Simulation summary

the Bethe-Salpeter equation (on r²SCAN's bands) run on Li3CuNb4O8 (P6_3/mmc) finished: BSE binding energy of the lowest singlet exciton = 0.220 eV, E(S1) − E(T1) = 46.4 meV
G₀W₀@r²SCAN run on KZn(CO3)F (P-6c2) finished: lowest direct QP gap from one-shot GW starting from r2SCAN = 7.77 eV, minimum direct gap minus fundamental gap from G0W0 on top of r2SCAN = 0.00 eV
r2SCAN run on LiNiH3 (Cmmm) finished: V/N = 7.3 Å³/atom
r2SCAN run on lithium thioantimonate (Li3SbS4) (Pmn2_1) finished: ion-clamped dielectric constant (r²SCAN) = 4.12
r2SCAN run on Th2Si(P2O7)3 (P2_1/m) finished: net spin moment = 0.00 μB/atom
r²SCAN+rVV10 run on GeNb2Te4 (P2_1/c) finished: ρ = 6.86 g cm⁻³, energy relative to competing phases = -24 meV/atom, cohesive energy (E_coh) = 4.49 eV atom⁻¹
optB86b-vdW run on Te2Se (P3m1) finished: V/N = 29.3 Å³/atom
r2SCAN run on Pb3TiO6 (Cm) (remark: without LO-TO splitting) finished: top zone-centre optical mode = 805 cm^-1
r2SCAN run on Cs3MgGe2Br9 (R3m) finished: computed min. direct gap = 3.55 eV
r2SCAN run on Li5I2Br3 (C2/m) finished: optical dielectric constant = 3.49
r²SCAN+rVV10 run on Si2O3F2 (Cc) finished: shear modulus of elasticity = 14.6 GPa, Young's modulus = 35.7 GPa
r²SCAN+D4 run on LuHS (P4/nmm) finished: V/N = 14.2 Å³/atom
r2SCAN run on Lu7Y2Pd6Cu (C2/m) finished: ρ = 9.73 g cm⁻³, energy relative to competing phases = 19 meV/atom, cohesive energy (E_coh) = 4.91 eV atom⁻¹, density of states at the Fermi energy = 0.59 per eV per atom
r²SCAN+rVV10 run on K2Ge3O7 (Cmc21) finished: ρ = 3.27 g cm⁻³, cohesive energy (E_coh) = 4.69 eV atom⁻¹
r2SCAN run on RbCdAs3O6 (P3) finished: net spin moment = 0.00 μB/atom
r2SCAN run on Y3Pd2Pt4In3 (P-3m1) finished: net spin moment = 0.00 μB/atom
HSE06 run on BaIn2Te4 (C222) finished: computed min. direct gap = 1.77 eV
r²SCAN+D4 run on GaTeCl (P6_3mc) finished: ρ = 4.18 g cm⁻³, energy relative to competing phases = 28 meV/atom; vs measured: GaTeCl (phase not stated): density = 4.17 g/cm³
PBEsol run on AcNbO4 (I4_1/a), temperature: 600 finished: lattice thermal conductivity along the most conductive direction at 600 K from the Boltzmann transport equation with PBEsol = 1.81 W/m·K, phonon thermal conductivity κph in the direction where it is lowest, from the Boltzmann equation with the PBEsol functional at 600 K = 1.78 W/m·K, PBEsol-BTE phonon thermal conductivity anisotropy factor (maximum/minimum) at T = 600 K = 1.02, average κL at 600 K without isotope scattering (PBEsol, phonon BTE) = 1.80 W/m·K, mean frequency-normalised phonon broadening at 600 K from Boltzmann transport with the PBEsol functional = 6.0 %, MFP above which phonons contribute half of κL at 600 K from the Boltzmann transport equation with PBEsol = 5.3 nm
r2SCAN run on Mn3NiH (P-4m2) finished: V/N = 10.8 Å³/atom
PBEsol run on HgIn3 (R-3m) finished: Allen–Dynes logarithmic average frequency = 4.0 meV, London penetration depth λL in the clean limit = 31 nm, intrinsic coherence length ξ0 = 165 nm, relative spread of the superconducting gap Δk across the Fermi surface = 23 %, λ × mean-squared phonon energy = 53 meV²
r2SCAN run on gamma-calcium sulphate (P6_222) finished: low-frequency dielectric constant = 6.0; vs measured: CaSO4 (anhydrite, Cmcm): static permittivity = 6.3
r²SCAN, quasi-harmonic to first order run on strontium disulfide (SrS2) (P4/mbm) finished: αV/3 at 300 K (r2SCAN) = 15.1 ppm/°C, linear thermal expansivity α averaged from 300 K to 1000 K using the r2SCAN meta-GGA = 15.7 ppm/°C, average Grüneisen parameter at 300 K (r2SCAN) = 1.47
r²SCAN+rVV10 run on AgHgSI (Pna2_1) finished: CBM effective mass = 0.31 mₑ